When CH$_{3}$NCCH$_{2}$ adspecies on the Al termination of RuAl(100) is calculated with optB88-vdW//rev-vdW-DF2 (remark: the same calculation in rev-vdW-DF2 missed its lab check), the adsorbate binding energy (negative = attractive) is -2.58 eV and the ΔE$_{form}$ with CH$_{4}$, NH$_{3}$ and H$_{2}$ gases as the energy reference is 2.45 eV.
We ran RPBE-D3//r2SCAN+rVV10 on OH/β-Si$_{3}$N$_{4}$(0001) (clean surface) (coverage 0.67 per nm², intact) (remark: not checked against measurements; the surface is metastable, as it has a lower form) and found that its electronic adsorption energy ΔE$_{ads}$, exothermic negative is -4.16 eV.
When SF6 adsorbed on bare α-quartz SiO2(0001), closed by siloxane bridges (coverage 0.70 per nm², intact) is calculated with rev-vdW-DF2//r2SCAN+rVV10 (remark: not checked against measurements), the electronic adsorption energy ΔE$_{ads}$, exothermic negative is -0.18 eV.
We ran RPA@PBEsol//r2SCAN+rVV10 on pyridine adsorbed on a free monolayer of MoS2 (coverage 0.72 per nm², intact) (remark: not checked against measurements) and found that its electronic adsorption energy ΔE$_{ads}$, exothermic negative is -0.41 eV.
When tetrahydrofuran adsorbed on hydroxylated α-Al2O3(0001), with 15.3 bridging OH per nm² (coverage 0.73 per nm², intact) is calculated with RPBE-D3//r2SCAN+rVV10 (remark: not checked against measurements), the electronic adsorption energy ΔE$_{ads}$, exothermic negative is -0.68 eV.
When atomic F adsorbed on Ge(111), with one Cl on each top Ge atom (coverage 0.80 per nm²) is calculated with rev-vdW-DF2//r2SCAN+rVV10 (remark: not checked against measurements; the gap nearly closes, so it's sensitive to the cell and method), the electronic adsorption energy ΔE$_{ads}$, exothermic negative is -2.92 eV and the adsorption energy relative to ½ F$_{2}$ is -1.74 eV.
When H$_{2}$S adsorbed on H-terminated 4H-SiC(000$\bar{1}$), with one H on each top C atom (coverage 1.02 per nm², intact) is calculated with r2SCAN+rVV10 (remark: not checked against measurements), the electronic adsorption energy ΔE$_{ads}$, exothermic negative is -0.15 eV.
We ran r2SCAN+rVV10//rev-vdW-DF2 on MoCp(CO)2(NO) adsorbed on Mo(110) precovered with 9.1 NH per nm² (1.75 nm² cell) (remark: the same calculation in rev-vdW-DF2 missed its lab check on clean surfaces) and found that its adsorbate binding energy (negative = attractive) is -5.93 eV.